DFT results

1. 3C-SiC, Au dopant on a Si site, polytype: 3C, defect charge: 0, total spin: 3/2, approx. defect point group: Td: DD-PBE0 on HSE06 geometries total net spin on gold atoms 0.58 electrons, total net spin on carbon atoms 2.12 electrons, total net spin on silicon atoms 0.29 electrons